## SbS (C2/c)
PBEsol results
bulk modulus: 13 GPa

## Y2HfSnW2O12 (P2)
r²SCAN results
bulk modulus: 150 GPa